Computed values

We ran r2SCAN+rVV10 on the (101) HfCd7In16Ge8As32 surface (No. 121) and found that its E_surf is 0.86 J/m².

We ran DFT-r2SCAN on the (10-12) surface of BaPb3O4 (P-62c) and found that its E_surf is 0.54 J/m².

When Ba4Ca3 (No. 139) is calculated with DFT-r2SCAN, the enthalpy of formation is 0.01 eV atom⁻¹.

When Ba2ThO4 (No. 55) is calculated with DFT-r2SCAN, the clamped-ion permittivity ε∞ computed with the r2SCAN functional is 3.88.

When Fe32O35 (No. 1) is calculated with r2SCAN+U, the ρ_calc is 5.55 g/cm3 and the decomposition energy (negative if stable) is 47 meV/atom.

We ran r2SCAN+rVV10 on KAgCO3 (No. 73) and found that its enthalpy of formation is -1.45 eV atom⁻¹.

When Ga2GeO5 (No. 62) is calculated with derived from HSE06, and from the study of self-trapping (r2SCAN, with the carrier's self-interaction removed), with any spin-orbit correction, the computed conduction band minimum relative to the small hole polaron level, with any spin-orbit correction to Eg is 1.79 eV.

We ran r2SCAN+rVV10 on the (11-22) surface of Y5Si3 (P63/mcm) and found that its E_surf is 1.40 J/m².

When Ti3Ru2 (P4/mmm) is calculated with DFT-r2SCAN, the ρ_calc is 7.69 g/cm3, the decomposition energy (negative if stable) is 25 meV/atom, the cohesive energy of the solid is 5.99 eV atom⁻¹ and the DOS(EF) is 0.63 per eV per atom.

We ran DFT-PBEsol on NiCu2 (No. 164) and found that its ρ_calc is 9.42 g/cm3, its decomposition energy (negative if stable) is 1 meV/atom and its DOS(EF) is 0.62 per eV per atom.

We ran a search for surface states (r2SCAN) on wurtzite AlN (No. 186) (face: (1 1 0)) and found that its computed energy range of the band gap covered by surface states is 1.12 eV, its computed band gap narrowing due to occupied surface states is 0.12 eV and its computed intrusion of empty surface bands into the bulk gap is 1.01 eV.

When an interstitial silicon atom (Si_i) in Pr3Th5As8 (No. 166) is calculated with r2SCAN+rVV10 (remark: sensitive to the k-mesh), the interstitial silicon binding energy is -3.20 eV.

When a neutral oxygen vacancy (VO) in BaAg2O2 (No. 141) is calculated with DFT-r2SCAN, the change in total supercell magnetisation on introducing a vacancy is 0.00 Bohr magnetons.

We ran DFT-r2SCAN on YMn2GeC (No. 63) and found that its enthalpy of formation is -0.45 eV atom⁻¹.

When TiNb5C5 (No. 8) is calculated with DFT-r2SCAN, the volume per atom is 12.0 Å3/atom.

We ran r2SCAN+rVV10 on Gd2Os (No. 139) and found that its enthalpy of formation is -0.13 eV atom⁻¹.